compound & symmetry & method & result & experiment \\
\hline
ZnS (zinc monosulfide) & No. 181 & r2SCAN & density ρ 4.56 g/cc; cohesive energy E_c 3.01 eV atom⁻¹ & ZnS (phase not stated): cohesive energy 615.51 kJ/mol (atomisation enthalpy at 298 K); ZnS (wurtzite 2H, P63mc): density 4.089 g/cm³ (X-ray density) \\
CoAlB & No. 47 & r2SCAN & formation energy per atom -0.27 eV atom⁻¹ & - \\
VMn3Co8Si4(211) & No. 221 & r2SCAN & surface energy per unit area 2.76 J m⁻² & - \\
AlCrO4F & P4/n & r2SCAN+rVV10 & volume per atom 10.7 Å3/atom & - \\